Fe2HfSn3 (Cmmm) was studied in DFT (LDA), where its density of states within about 0.2 eV of the Fermi level equals 0.769 states/eV per atom. Ba2MnTaO6 (Fm-3m) was studied in DFT-PBEsol, where its density of states within about 0.2 eV of the Fermi level equals 0.179 states/eV per atom, its spin polarisation near the Fermi level equals 96.23 % and its largest spin moment on one atom equals 3.589 μB. Pd4RhZn5 (P4/mmm) ([001] axis strained uniaxially by +2%) was studied in vdW-DF2, where its density of states within about 0.2 eV of the Fermi level equals 0.360 states/eV per atom, its energy relative to the unstrained cell equals 1.110 meV/atom and its uniaxial stress, positive in tension equals 1.266 GPa. MoPt3 (I4/mmm) was studied in MS-B86bl, where its density of states within about 0.2 eV of the Fermi level equals 0.752 states/eV per atom and its mean Fermi velocity equals 4.361 10⁵ m/s. Within DFT-PBEsol, AlAuV2 (I4/mmm) (in the Ta2AuAl lattice) is found to have a density of states within about 0.2 eV of the Fermi level of 0.938 states/eV per atom, a mean Fermi velocity of 2.727 10⁵ m/s, a shear modulus (Hill average) of 44.46 GPa, a Young's modulus (Hill average) of 113.3 GPa, an elastic constant C11 of 106.6 GPa and an elastic constant C12 of 82.10 GPa. BaSrPt2Sn6 (Amm2) was studied in DFT-PBEsol (remark: doubtful), where its density of states within about 0.2 eV of the Fermi level equals 0.404 states/eV per atom. Within SCAN, CaNiSi2 (R-3m) is found to have a density of states within about 0.2 eV of the Fermi level of 0.279 states/eV per atom and a mean Fermi velocity of 7.223 10⁵ m/s. FeB-type titanium monosilicide (shear strain of +4.5% between the [010] and [001] directions) was studied in r2SCAN+D3(BJ)-ATM, where its density of states within about 0.2 eV of the Fermi level equals 0.279 states/eV per atom, its energy relative to the unstrained cell equals 9.495 meV/atom and its shear stress equals 4.616 GPa. In5Ni (P4/mmm) was studied in WC, where its density of states within about 0.2 eV of the Fermi level equals 0.545 states/eV per atom and its energy relative to the Pmma structure equals 47.05 meV/atom. Cu2IrNi2 (Imm2) was studied in DFT-PBEsol, where its density of states within about 0.2 eV of the Fermi level equals 1.334 states/eV per atom, its spin polarisation near the Fermi level equals -8.55 % and its largest spin moment on one atom equals 0.186 μB. Within DFT (r2SCAN), Pt5W (P4/mmm) (at a pressure of 20 GPa) is found to have a density of states within about 0.2 eV of the Fermi level of 1.047 states/eV per atom. CdHfRh4Zn2 (P4/mmm) was studied in MS-PBEl, where its density of states within about 0.2 eV of the Fermi level equals 0.354 states/eV per atom. Ag2B (P6_3/mmc) was studied in r2SCAN+SOC, where its density of states within about 0.2 eV of the Fermi level equals 0.349 states/eV per atom. Ga2Ge2S5 (P-3m1) (-3.6% equibiaxial strain in (0001)) was studied in hybrid DFT (HSE06), where its density of states within about 0.2 eV of the Fermi level equals 0.094 states/eV per atom. GeNb7 (I4/mmm) was studied in DFT-PBEsol, where its density of states within about 0.2 eV of the Fermi level equals 1.097 states/eV per atom. CoNb2 (P-3m1) (-3% biaxial (0001) strain at constant perpendicular cell length) was studied in DFT-PBEsol, where its density of states within about 0.2 eV of the Fermi level equals 0.900 states/eV per atom, its spin polarisation near the Fermi level equals 18.47 %, its largest spin moment on one atom equals 0.801 μB, its magnetocrystalline anisotropy (positive for an easy axis) equals 0.019 meV/atom, its magnetocrystalline anisotropy per volume (positive for an easy axis) equals 0.220 MJ/m³ and its orbital moment of the most magnetic element equals 0.040 μB. Within DFT (r2SCAN), LaZn4Ga2 (Cmmm) (at 20 GPa) is found to have a density of states within about 0.2 eV of the Fermi level of 0.245 states/eV per atom. CaMgSi2Zn (I-4m2) was studied in SCAN, where its density of states within about 0.2 eV of the Fermi level equals 0.252 states/eV per atom. AuPt3Y2 (P4mm) was studied in HSE12 (remark: doubtful), where its density of states within about 0.2 eV of the Fermi level equals 0.277 states/eV per atom. Al4GeRhSc (P4/mmm) was studied in DFT (r2SCAN), where its density of states within about 0.2 eV of the Fermi level equals 0.286 states/eV per atom, its shear modulus (Hill average) equals 58.33 GPa, its Young's modulus (Hill average) equals 148.3 GPa, its elastic constant C11 equals 209.8 GPa, its elastic constant C12 equals 48.00 GPa and its elastic constant C13 equals 62.37 GPa. Within DFT-PBEsol, Co3NbSi4 (R3) is found to have a density of states within about 0.2 eV of the Fermi level of 0.827 states/eV per atom. HfSbSc (P4/nmm) was studied in WC, where its density of states within about 0.2 eV of the Fermi level equals 0.846 states/eV per atom. lanthanum dicarbide (Fm-3m) (in the LaN2 lattice) was studied in DFT-PBEsol, where its density of states within about 0.2 eV of the Fermi level equals 0.866 states/eV per atom and its mean Fermi velocity equals 5.145 10⁵ m/s. Au6LuY (Pmm2) ([001] axis strained uniaxially by +1.5%) was studied in DFT (r2SCAN), where its density of states within about 0.2 eV of the Fermi level equals 0.309 states/eV per atom, its energy relative to the unstrained cell equals 1.507 meV/atom and its uniaxial stress, positive in tension equals 1.557 GPa. Within hybrid DFT (HSE06), Au6SnSr2 (Fm-3m) is found to have a density of states within about 0.2 eV of the Fermi level of 0.330 states/eV per atom. Sc2FeAlC (P4/mmm) (at 9 GPa) was studied in r2SCAN+rVV10, where its density of states within about 0.2 eV of the Fermi level equals 0.453 states/eV per atom. Fe3V (I4/mmm) was studied in DFT (LDA) (remark: doubtful), where its density of states within about 0.2 eV of the Fermi level equals 0.961 states/eV per atom, its mean Fermi velocity equals 3.166 10⁵ m/s, its spin polarisation near the Fermi level equals -43.20 % and its largest spin moment on one atom equals 2.134 μB. Within r2SCAN+SOC, VMoNi8 (P4/m) (-0.8% uniaxial strain along [100]) is found to have a density of states within about 0.2 eV of the Fermi level of 1.109 states/eV per atom. Al3PtY4 (Pmm2) was studied in hybrid DFT (HSE06), where its density of states within about 0.2 eV of the Fermi level equals 0.484 states/eV per atom. C38-type manganese aluminum germanide ([100] axis strained uniaxially by -1%) was studied in TASK, where its density of states within about 0.2 eV of the Fermi level equals 0.410 states/eV per atom, its spin polarisation near the Fermi level equals -27.19 % and its largest spin moment on one atom equals 3.139 μB. In experiments on unstrained MnAlGe (Cu2Sb type, P4/nmm), the ordered moment is 1.7 μB (for Mn, M(I) site). Within HSE03, Ti6In2N (P-3m1) (remark: doubtful: the average over energy may be far from the value at the Fermi level itself, and can even change the other way) is found to have a density of states within about 0.2 eV of the Fermi level of 0.911 states/eV per atom. Within DFT-PBEsol, Mo2Cr3Fe (R-3m) (on the lattice of Nb2Cr3Fe) is found to have a density of states within about 0.2 eV of the Fermi level of 1.516 states/eV per atom, a spin polarisation near the Fermi level of -6.66 % and a largest spin moment on one atom of 0.957 μB.